{"formula": "HCOOH adsorbed on bare InP(110)", "case": "coverage 0.68 per nm², intact", "xc": "r2SCAN+rVV10", "Bader charge on the adsorbate (net, positive for electron loss) [e]": -0.06, "vacuum level shift ΔE_vac due to adsorption [eV]": -0.31}
{"formula": "CH2CH2I* on I-precovered Ru(0001), 4.9 I nm⁻²", "case": "A = 1.02 nm²", "xc": "rev-vdW-DF2", "remark": "an adsorbed state may be short-lived", "Bader charge on the adsorbate (net) [e]": -0.18, "adsorption-induced work function change [eV]": -0.22, "highest adsorbate normal-mode frequency (harmonic approximation) [cm-1]": 3063}
{"formula": "adsorbed atomic F on Si-terminated, (112)-oriented tetragonal WSi2 predosed with Cl to a coverage of 4.8 × 10¹⁴ atoms/cm²", "case": "A = 1.24 nm²", "xc": "rev-vdW-DF2", "remark": "the surface itself rearranges; the layer rearranges into a higher form than its reference, and a lower one may exist", "Bader charge on the adsorbate (net) [e]": -0.84, "adsorption-induced work function change [eV]": -0.07, "highest adsorbate normal-mode frequency (harmonic approximation) [cm-1]": 661}
{"formula": "acetic acid adsorbed on Si(111), with one F on each top Si atom", "case": "coverage 0.87 × 10¹⁴ cm⁻², molecular state", "xc": "r2SCAN+rVV10", "remark": "an idealized termination", "Bader charge on the adsorbate (net, positive for electron loss) [e]": 0.05, "vacuum level shift ΔE_vac due to adsorption [eV]": -0.86}
{"formula": "SiF4 adsorbed on Si-terminated PtSi(011) (axes b < a < c) precovered with 10.1 Si per nm²", "case": "1.58 nm² cell", "xc": "rev-vdW-DF2", "Bader charge on the adsorbate (net) [e]": -0.06, "adsorption-induced work function change [eV]": 0.02, "highest adsorbate normal-mode frequency (harmonic approximation) [cm-1]": 982}
{"formula": "BCl3 adsorbate on bixbyite In2O3(111) bearing 10.1 F per nm² from fluorination", "case": "coverage 0.56 × 10¹⁴ cm⁻², molecular state", "xc": "r2SCAN+rVV10", "remark": "one of several forms of this termination; a bond of the surface opens", "Bader charge on the adsorbate (net, positive for electron loss) [e]": 0.18, "vacuum level shift ΔE_vac due to adsorption [eV]": 0.07}
{"formula": "NH3 on Ir(111) in the presence of preadsorbed Cp (1.2 × 10¹⁴ cm⁻²)", "case": "A = 1.61 nm²", "xc": "rev-vdW-DF2", "Bader charge on the adsorbate (net) [e]": 0.19, "adsorption-induced work function change [eV]": -0.46, "highest adsorbate normal-mode frequency (harmonic approximation) [cm-1]": 3425}
{"formula": "Cl atom on Si-terminated IrSi(011) with axes b < a < c and an existing Cl coverage of 7.6 nm⁻²", "case": "A = 1.57 nm²", "xc": "rev-vdW-DF2", "remark": "the layer rearranges into a higher form than its reference, and a lower one may exist", "Bader charge on the adsorbate (net) [e]": -0.70, "adsorption-induced work function change [eV]": 0.01, "highest adsorbate normal-mode frequency (harmonic approximation) [cm-1]": 342}